Crystal; System; Theory; Remark; Mn solute magnetic moment [μ_B]
Mn at the Σ9 symmetric tilt GB in fcc Cu with boundary plane (114) and tilt axis [11̄0]; solute in place of Cu, solute density per area 0.92 nm⁻²; LDA; a lower structure may exist; 3.61
substitutional Mn on the Al site at the Σ7(321)[1̄11] symmetric tilt grain boundary in CsCl-type NiAl; solute concentration per unit boundary area: 3.26 nm⁻²; GGA-PBEsol; -; 3.43